Calculated properties

rSCAN run on Al₅P₃Se₃ (Pmm2) finished: formation energy from the elements = -0.88 eV per atom
PET-OMAD-S (machine-learned potential) run on InZn₅ intermetallic (P4/mmm) finished: formation energy from the elements = 0.07 eV per atom
rVV10 run on TlGaSSe (R3m) finished: formation energy from the elements = -0.35 eV per atom
DFT-PBEsol run on Y₂LaC₃O₉F₃ (Amm2) finished: formation energy from the elements = -2.74 eV per atom
DFT (LDA) run on MnCoPtAl intermetallic (F4̄3m) finished: formation energy from the elements = -0.48 eV per atom
DFT-r2SCAN run on cesium silver lead fluoride (CsAgPbF₆) (P312) finished: formation energy from the elements = -2.16 eV per atom
DFT-r2SCAN run on GeTa₃C₃Sn (Amm2) finished: formation energy from the elements = 0.28 eV per atom
DFT-HSE06 run on Nb₇Pt intermetallic (I4/mmm) finished: formation energy from the elements = -0.24 eV per atom
DFT-HSE06 run on Al₄CaAs₄Se (R3m) finished: formation energy from the elements = -0.81 eV per atom
DFT-r2SCAN run on Zn₂Cd₂SSe₃ (P3m1) finished: formation energy from the elements = -0.81 eV per atom
r2SCAN+rVV10 run on CaZn2SiAs (I4mm) finished: formation energy from the elements = -0.39 eV per atom
DFT-PBEsol run on Pt₂AgGa intermetallic (I4/mmm) finished: formation energy from the elements = -0.33 eV per atom
r2SCAN+D3(BJ) run on BiSb3O6 (Pc) (remark: doubtful: it includes the strain energy of another functional's geometry) finished: formation energy from the elements = -1.40 eV per atom
r2SCAN-L run on barium potassium gold fluoride (BaKAuF₆) (C2) (remark: doubtful: it includes the strain energy of another functional's geometry) finished: formation energy from the elements = -2.42 eV per atom
DFT-r2SCAN run on MoB3 (R-3m) finished: formation energy from the elements = -0.34 eV per atom
DFT-HSE06 run on zeta′-SnAu₅ finished: formation energy from the elements = -0.04 eV per atom [measured: formation enthalpy = -34.8 kJ/mol (ζ′, hcp)]